rev-vdW-DF2 gives neutral S_Se (site 5 of 6) in TaSn₃S₂Se₆ (P3m1, #156) (cell size N_atoms = 36) a density of states within about 0.4 eV of the Fermi energy of 0.219 states/eV per atom. r2SCAN+rVV10 gives neutral V_Sc in ScNi₂Au (P4/mmm, #123) (cell size N_atoms = 32) a density of states within about 0.4 eV of the Fermi energy of 0.682 states/eV per atom.